Computed values

GeSe₂O₆ (P2₁/c) by PET-OMAD-S (machine-learned potential) → V/N 14.0 Å³/atom
PtPdSi2 (P21/m) by DFT (PBEsol) → V/N 14.7 Å³/atom
ScCuTe₂ (P3m1) by PET-OMat-S (machine-learned potential) → V/N 26.3 Å³/atom
Li₃Cl₂Br (Immm) by DFT-LDA → V/N 16.8 Å³/atom